Cr4Ni5Rh4 (I4/m, No. 87)
functional: DFT-r2SCAN
magnetic moment: 0.00 Bohr magnetons per atom